crystal; symmetry; theory; result
TaCoIrAl; F-43m; DFT-r2SCAN; "spin splitting between the valence band edges 0.72 eV; absolute difference between majority- and minority-spin CBM energies 0.12 eV"
MoFeNiPt; I-4m2; DFT-r2SCAN; "spectral position of the reflectivity minimum 520 nm; R_min at the reflectivity dip 58 %"